DFT results

At the r2SCAN on HSE06 geometries level, a Cu atom occupying a Ga lattice site in gallium phosphide GaP (charge -1, spin 1/2, about C1 symmetry, nucleus: Cu with 4 P at 2.29 to 2.30 Å, part of the defect and with the most spin) (remark: not checked against measurements; rough, as it's sensitive to the k-mesh) shows a nuclear quadrupole coupling constant e²qQ/h of ⁶³Cu of -47.4 MHz. According to PBEsol, the band of the umbrella of CH3 bonded to Ga (2 modes per cell) at the reacting site after the step GaMe3 → GaMe2* + Me* on clean Ir(111) (1.0 nm² surface cell) (remark: not checked against measurements; the product may have lower forms) has an IR intensity per cell from the dynamic dipole normal to the surface of 4.7 km/mol.